Calculations on a full inhibitor layer of trimethoxy(propyl)silane (bound by Si(nPr)(OMe)3 + H* → SiC5H13O2* + CH4O) on a-TiO2 with a surface OH coverage of 4.1 per nm² (surface cell area 1.46 nm², 2.0 molecules nm⁻²) with ωB97M-V//r2SCAN+rVV10 (remark: r2SCAN+rVV10 missed its lab check on layers' densities and losses; one patch of a glass that a learned potential made; sensitive to the site) yield an average ΔE of reaction per molecule of -1.03 eV and a reaction energy for re-adsorption of the most weakly bound molecule of -0.81 eV.

With HISS, we obtain for missing oxygen atom in amorphous In-Ga-Zn oxide with In, Ga and Zn in the atomic ratio 3:2:1 (electron chemical potential at the CBM, ½O2 as the reservoir) (remark: a learned potential made the glass; not checked against measurements) a std. dev. over samples of E_f at the most stable site, charge +2 of 0.28 eV and a std. dev. over samples of E_f at the most stable site, charge 0 of 0.36 eV.

With ωB97M-V//r2SCAN+rVV10 with a CCSD(T) cluster correction, we obtain for the reaction Cl* + H* → HCl(g) (recombinative desorption; both atoms leave one Ge atom) with both atoms from the first of two neighbouring top atoms that aren't dimerised (GeH-Cl and GeH-H) on otherwise H-covered Ge(001)-2×1 under −1.5% in-plane strain (2.48 nm² surface cell) (remark: r2SCAN+rVV10 missed its lab check on barriers) a barrier height of 2.15 eV and a reverse activation energy from the adsorbed products of 0.71 eV.

Calculations on an O atom (in C6H15HfO3; bonded to C and Hf; one of 2 alike) of the adsorbed product of the step O-Hf(OiPr)3* + H2O → O-Hf(OH)(OiPr)2* + iPrOH (earlier: Hf(OiPr)4 monomer binds at O-H and loses OiPr as iPrOH) on α-cristobalite SiO2(101) with 4.9 single silanols per nm² (coverage 0.61 per nm²) with r2SCAN ΔSCF on r2SCAN+rVV10 geometries (remark: its lab check passed, but had no case like this; the product may have lower forms) yield an O 1s core-level binding energy (CLBE, from the surface's pre-adsorption vacuum level, aligned to one measured peak) of 536.82 eV, an E_B(O 1s) − E_B(substrate O 1s) of -1.16 eV, an O 1s BE shift from the substrate line (initial-state part only) of -0.55 eV and a final-state contribution to the O 1s core-level shift relative to the substrate peak of -0.61 eV.

Calculations on the gas-phase dissociative electron attachment e⁻ + TiCl3(SMe) → TiCl2(SMe)⁻ + Cl with ωB97M-V//ωB97X-D3(BJ) (remark: not checked against measurements; unsure, as CCSD(T) disagrees) yield a thermochemical threshold at 0 K of 1.85 eV.

Calculations on a Zn atom (bonded to 4 O at 1.91 to 2.02 Å) (the lower in coupling of 2 such) in low-density amorphous InGaZnO4 (5.24 g/cm³) (melt-quench model no. 7, without defects) with r2SCAN with semicore states (remark: such values missed their lab check; a learned potential made the glass) yield a C_Q (e²qQ/h) of ⁶⁷Zn of -20.9 MHz.

Calculations on the gas-phase dissociative ionization e⁻ + n-C4F9 → CF3CF2CF2CF⁺ (rearranged) + F + 2 e⁻ (parent molecule: nonafluorobutyl radical) with B2GP-PLYP-D3(BJ)//ωB97X-D3(BJ) (remark: not checked against measurements) yield a thermochemical threshold at 0 K of 14.17 eV.

Calculations on an antiparallel PtSe2 bilayer at the midpoint of the sliding path from AbC AcB to AbC BaC (sites labeled bottom to top, uppercase for anions, carriers induced equally by top and bottom gates, Fermi-Dirac occupations at 300 K, frozen geometry) with r2SCAN+rVV10 (remark: not checked against measurements) yield an electronic free energy relative to AbC AcB stacking with 3×10¹³ electrons per cm² of 24.43 meV per unit cell.

With r2SCAN+rVV10 with PBEsol's Born charges and ε∞, we obtain for perovskite (CaTiO3)_8 containing 3 substitutional Hf at Ti positions (one quasi-random atomic arrangement, lattice vectors frozen at their stress-free values, symmetry P1, pseudo-cubic axes a, b, c from shortest to longest, one domain at 0 K) (remark: this method missed its lab check; seems to include a switch that may be irreversible; the cell is polar, so this may be a frozen ferroelectric's response; r2SCAN+rVV10 overestimates undoped CaTiO3's permittivity) a large-signal ε_r (E ∥ a, ±1 MV/cm) of 144, a ΔP_a at E = 1 MV/cm (stiffer polarity) of 5.35 μC cm⁻², an energy stored per unit volume at 1 MV/cm along a, in the less easily polarised sense of 2.51 J/cm³, a field-induced polarization along a at 1 MV/cm (softer sense) of 20.01 μC cm⁻² and a stored energy density at 1 MV/cm along a (softer field polarity) of 6.42 J/cm³.

Calculations on the fragmentation of adsorbed Ni(CH2CHCH2)(CH2CCH2) into Ni(CH2CHCH2) and CH2CCH2 adspecies on Si-terminated NiSi2(111) with r2SCAN+rVV10//rev-vdW-DF2 (remark: this method puts whole depositions too far uphill) yield a reaction energy for separately adsorbed reactants and products of -0.70 eV.

With r2SCAN+rVV10//rev-vdW-DF2, we obtain for (CH3)3CNH2* → CH3C(CH2)(CH3)NH2* + H* on W(110) (remark: the same calculation in rev-vdW-DF2 missed its lab check) a transition-state energy relative to the adsorbed reactant of 0.58 eV and a transition-state energy relative to the gas-phase reactant of -1.02 eV.

Calculations on a Cl atom (in Cl4Mo; bonded to Mo, and to Mo of the surface; one of 2 alike) of the adsorbed product of the step MoCl5 → MoCl4* + Cl* on clean (110) surface of molybdenum (at a coverage of 0.89/nm²) with r2SCAN ΔSCF on r2SCAN+rVV10 geometries (remark: not checked against measurements; the product may have lower forms) yield a Cl 2p3/2 BE shift (after adding the work function of the surface without adsorbates, reference: Cl attached to H in HCl vapor) of -3.87 eV, a Cl 2p3/2 initial-state shift vs. H-bound Cl in HCl(g), adsorbate-free surface work function added of 0.28 eV and a final-state term of ΔBE(Cl 2p3/2) vs. Cl bonded to H in gas-phase HCl, after adding the work function Φ of the adsorbate-free surface of -4.15 eV.

With RPBE on r2SCAN geometries, we obtain for W on Ta's site in amorphous Ru50Ta50 (mean over sites) (remark: not checked against measurements; a learned potential made the glass; only 2 sites gave a value) a ΔE_sub, reference: bulk W, bulk Ta of 0.67 eV.

Calculations on AlH2F surface species on an Al3Ti(110) slab with aluminum termination with optB88-vdW//rev-vdW-DF2 (remark: the same calculation in rev-vdW-DF2 missed its lab check on binding energies) yield a harmonic Gibbs free energy of adsorption at 10 Pa and 200 °C of -0.51 eV, a harmonic Gibbs free energy of adsorption at 10 Pa and 300 °C of -0.25 eV and a harmonic Gibbs free energy of adsorption at 10 Pa and 400 °C of 0.00 eV.

Calculations on the gas-phase reaction YCp2(nPr) → YCp2 + nPr with ωB97M(2)//PBE0-D3(BJ) (remark: not checked against measurements) yield a DH_298 (bond dissociation enthalpy) of 281.2 kJ/mol.

Calculations on a pair made of a fluorine-on-oxygen substitution and a gallium-on-hafnium substitution (F_O–Ga_Hf) in HfZrO4 (space group Pc) (polar orthorhombic phase, Hf and Zr in alternate (001) planes, charge 0, on the O site with 2 Hf at 2.04 to 2.13 Å and 1 Zr at 2.17 Å, atom: F with 1 Hf at 2.07 Å, 1 Zr at 2.21 Å, 1 Ga at 2.42 Å and 3 O at 2.47 to 2.66 Å, part of the defect) with r2SCAN ΔSCF (remark: such values missed their lab check, which had only other elements) yield a F 1s core-level binding energy shift relative to substitutional F on the O site in charge state +1 of -0.61 eV, an initial-state F 1s binding-energy shift with respect to the F_O defect with charge +1 of -0.58 eV and a final-state contribution to the F 1s core-level shift relative to F on the O site in charge state +1 of -0.03 eV.